DFT results

Task: estimate the DFT-r2SCAN result for Sc2HfO5 in Cmcm.
Answer: hole effective mass mh* harmonically averaged over directions 1.583 m₀

Q: What does HSE06+D3(BJ) give for a Vac_S[0] center (site 2 of 8) in VW2TaS8 in P3m1 (36-atom cell) (remark: doubtful)?
A: The total magnetization of the cell is 1.307 Bohr magnetons.

Task: estimate the DFT-r2SCAN result for Co6PdPt3Ni6 in Fmm2.
Answer: density of states within about 0.4 eV of the Fermi energy 0.874 states/eV per atom, spin polarization P close to the Fermi level -69.47 %, largest atomic spin magnetic moment 2.107 Bohr magnetons and Co3Pt2Ni3–Co3Pd2Ni3 mixing energy (Pmmm endmembers as reference) -0.368 meV/atom

Q: What does HISS give for a V_K[0] center in K2BaCuN6O12 in Fmmm (44-atom cell) (remark: doubtful)?
A: The calculated maximum gap around the Fermi energy is 2.484 eV.

Task: estimate the DFT-HSE06 result for Ga substituting for Zn in Cu2ZnSnO4 in C2/m (1 in 4).
Answer: substitution energy E_sub 0.4 eV

Q: What does DFT (LDA) give for a Te_Cl center in Tl2ReCl6 in Fm-3m (1 in 24) (remark: not the ground state; doubtful: the moment doesn't fit the electron count, so bands are partly filled on this k-mesh)?
A: The total magnetization of the cell is 10.79 Bohr magnetons and the largest atomic spin magnetic moment is 2.022 Bohr magnetons.

Task: estimate the DFT-r2SCAN result for a (110) slab of Fe6CoPt2Ni in P4mm (7.7 Å film).
Answer: work function Φ 4.8 eV

Q: What does MS-PBEl give for a Cu_Si center in eta-Fe5Si3 (1 in 12)?
A: The density of states within about 0.4 eV of the Fermi energy is 0.563 states/eV per atom, the spin polarization P close to the Fermi level is -44.14 %, the total magnetization of the cell is 38.06 Bohr magnetons and the largest atomic spin magnetic moment is 2.719 Bohr magnetons.

Task: estimate the DFT (LDA) result for Y3PdAl5 in P31m.
Answer: density of states within about 0.4 eV of the Fermi energy 0.361 states/eV per atom

Q: What does r2SCAN+rVV10 give for a (101) slab of IrCoGe4 in P4/mmm (13.3 Å film) (remark: doubtful: the cells may differ in a second way, such as a distortion that only some of them made, so their differences needn't come from the stated change)?
A: The surface energy γ is 1.1 J/m².

Task: estimate the SG4 result for In substituting for Sn (next to 3 Ge and 1 Sn) in Sn3Ge3Si2 in Pm (1 in 12) (remark: doubtful: it includes the strain energy of another functional's geometry).
Answer: substitution energy E_sub 0.4 eV

Task: estimate the DFT-HSE06 result for a (001) slab of Ca2W2N5 in C2/m (17.1 Å film) (remark: doubtful: it includes the strain energy of another functional's geometry).
Answer: surface energy γ 0.8 J/m²

Task: estimate the r2SCAN+D3(BJ)-ATM result for an Y_La center in RbK2LaBr6 in R3 (1 in 4).
Answer: substitution energy E_sub 0.3 eV

Q: What does PET-MAD-S 1.6+D3(BJ) (machine-learned potential) give for TiSiC2 in R3m?
A: The lowest Γ-point phonon frequency excluding acoustic modes (imaginary reported as negative) is 114.6 1/cm.

Task: estimate the MACE-MPA-0 (machine-learned potential) result for Ni2CuTe2S4 in Cm (remark: doubtful: it includes the strain energy of another functional's geometry).
Answer: Ni2CuTe6–Ni2CuS6 mixing energy (C2/m endmembers as reference) 37.04 meV/atom

Task: estimate the DFT-PBEsol result for a Ti_Zr center in ordered Hf0.5Zr0.5Ir3 in P4/mmm (1 in 4).
Answer: density of states within about 0.4 eV of the Fermi energy 0.728 states/eV per atom

Task: estimate the SevenNet-l3i5 (machine-learned potential) result for the (100) surface of Zr2N2O in I4/mmm (12.0 Å film).
Answer: surface energy γ 0.9 J/m²

Q: What does AM05 give for a (110) slab of FePdAl2 in P4/mmm (4.1 Å film)?
A: The work function Φ is 4.3 eV.

Task: estimate the DFT-HSE06 result for a V_Ta[0] center in Ta2NbIr in P42/mmc (32-atom cell).
Answer: density of states within about 0.4 eV of the Fermi energy 0.472 states/eV per atom

Q: What does DFT-r2SCAN give for MgLa2Y in P4mm?
A: The cell length a is 3.779 Å and the c lattice constant is 9.185 Å.

Task: estimate the DFT-r2SCAN result for a free-standing 2D crystal of AuTlBr4 in C2/m (2 layers).
Answer: ionization potential 6.9 eV

Q: What does r2SCAN+rVV10 give for a neutral Si-on-Te antisite in TaSiTe in P4/nmm (24-atom cell, from the pure elements)?
A: The E_form is 1.5 eV.

Task: estimate the r2SCAN+rVV10 result for a neutral B-on-Ga antisite (3-fold site) in GaB3N2P2 in Cm (32-atom cell).
Answer: average outward relaxation of the first-neighbor shell around the defect -0.238 Å and largest atomic shift in the host crystal 0.263 Å

Q: What does DFT-PBEsol give for a V_P[0] center (next to 1 Nb and 5 Ta) in ordered Ta0.75Nb0.25P in Imm2 (32-atom cell)?
A: The density of states within about 0.4 eV of the Fermi energy is 0.291 states/eV per atom.

Task: estimate the SOGGA result for the (100) surface of Mg2HgZn2Te5 in Imm2 (8.9 Å film) (remark: doubtful: it includes the strain energy of another functional's geometry).
Answer: surface energy γ 0.3 J/m²

Task: estimate the TASK result for a (10-11) slab of Sn4SbP2 in R-3m (10.5 Å film).
Answer: density of states within about 0.2 eV of the Fermi energy 0.285 states/eV per atom

Q: What does SevenNet-l3i5 (machine-learned potential) give for a (010) slab of Sr2Ni2Sn2N in C2/m (10.4 Å film)?
A: The surface energy γ is 0.8 J/m².

Task: estimate the rev-vdW-DF2 result for Ti2Sn3S4Se6 in Cm (remark: doubtful: it includes the strain energy of another functional's geometry).
Answer: ΔHf -0.7 eV/atom

Q: What does DFT-HSE06 give for a (010) slab of Y5ScN6 in C2/m (5.1 Å film) (remark: doubtful: the k-mesh, or the interpolation on it, may be too coarse)?
A: The calculated direct band gap is 0.250 eV.

Task: estimate the EV93 result for ordered W0.4Mo0.6S1.2Se0.8 in Cm (remark: doubtful).
Answer: conduction-band effective mass 0.78 m₀

Q: What does r2SCAN+D3(BJ) give for a (11-20) slab of ordered ZnS0.25Se0.5Te0.25 in R3m (10.0 Å film)?
A: The ionization potential is 5.6 eV.

Q: What does mBEEF give for a S_V center (site 2 of 3) in Ba5V5O14 in P-3m1 (1 in 5) (remark: doubtful: it includes the strain energy of another functional's geometry)?
A: The substitution energy E_sub is 5.4 eV.